Computed values

Task: estimate the r²SCAN result for Pd3Cu3Au2 (Pmmm).
Answer: stiffness coefficient c11 190 GPa, stiffness coefficient c12 146 GPa, stiffness coefficient c13 158 GPa, stiffness coefficient c22 212 GPa, stiffness coefficient c23 146 GPa and stiffness coefficient c33 214 GPa

Q: What does r²SCAN give for LuZn2 (No. 74) (remark: metallic, and in good metals electrons carry most of the heat)?
A: The Pugh's ratio B/G is 1.53, the longitudinal elastic wave velocity (vl) is 4.09 km/s, the S-wave velocity VS is 2.42 km/s, the mean sound velocity vm is 2.68 km/s, the Debye temperature is 301 K and the κ_min is 0.71 W m⁻¹ K⁻¹.

Task: estimate the r2SCAN + SOC result for LiRaAs (No. 194).
Answer: valence-band spin-orbit splitting ΔSO 0.35 eV, spin splitting of the valence band 0.00 meV, linear spin-splitting coefficient for holes 0.00 eV Å, conduction band spin-splitting energy 0.00 meV and spin-splitting parameter α of the conduction band 0.00 eV Å

Task: estimate the r²SCAN result for HfPt2Au (No. 59).
Answer: nearest-neighbour Hf–Au distance 2.85 Å and nearest-neighbour Hf–Pt distance 2.85 Å